DFT results

B11 ZrAg (P4/nmm, tetragonal) | PBE | density of states N(E) averaged over approximately E_F ± 0.2 eV 0.579 states/eV per atom | Fermi velocity averaged over the Fermi surface 4.645 10⁵ m/s